First-principles data

We ran DFT (r2SCAN) on CuO₄Re (space group I4₁cd) and found that its valence-band separation Ev1 − Ev2 is 0.00 eV.
We ran DFT (r2SCAN) on AsKLi₂ (space group Pmmn) and found that its valence-band separation Ev1 − Ev2 is 0.43 eV.